Simulation summary

When an In atom (bonded to 6 O; 3.47 Å from the defect) at interstitial H (charge -1; as a hydroxyl; nearest metals Zn at 2.5 Å, In at 2.6 Å, In at 2.6 Å, Ga at 2.6 Å and In at 2.9 Å) in amorphous indium gallium zinc oxide with an atomic ratio of In:Ga:Zn = 3:1:1 is calculated with LAK on r2SCAN geometries (remark: such values missed their lab check, which had only other elements; a learned potential made the glass; metals trap two of the electrons, and in HSE06 such forms are almost never as stable as charge +1; includes a lasting rearrangement of the glass), the quadrupole coupling constant C_Q of ¹¹⁵In is 221 MHz. When an In atom (bonded to 5 O; to 6 O without the defect; 2.25 Å from the defect) at an O vacancy (charge 0; the missing O was bonded to 4 In; nearest metals In at 1.7 Å, In at 2.2 Å, In at 2.3 Å, In at 2.6 Å and In at 3.8 Å) in glassy In2O3 is calculated with r2SCAN (remark: such values missed their lab check, which had only other elements; a learned potential made the glass; it may ionize in a larger cell; includes a lasting rearrangement of the glass), the quadrupole coupling constant C_Q of ¹¹⁵In is -255 MHz and the quadrupolar asymmetry parameter η_Q is 0.46. When an In atom (bonded to 6 O; 2.69 Å from the defect) at interstitial H (charge -1; as a hydroxyl; nearest metals Zn at 2.6 Å, Ga at 2.7 Å, In at 2.7 Å, In at 2.7 Å and Zn at 3.1 Å) in amorphous indium gallium zinc oxide with an atomic ratio of In:Ga:Zn = 2:1:1 is calculated with HSE06 on r2SCAN geometries (remark: such values missed their lab check, which had only other elements; a learned potential made the glass; it may ionize in a larger cell; metals trap two of the electrons, and in HSE06 such forms are almost never as stable as charge +1), the quadrupole coupling constant C_Q of ¹¹⁵In is 210 MHz. We ran LAK on r2SCAN geometries on an In atom (bonded to 6 O at 2.12 to 2.27 Å) in amorphous In-Ga-Zn oxide (In:Ga:Zn = 10:1:1) (defect-free, quenched sample 7) (remark: such values missed their lab check, which had only other elements; a learned potential made the glass) and found that its quadrupole coupling constant C_Q of ¹¹⁵In is -163 MHz.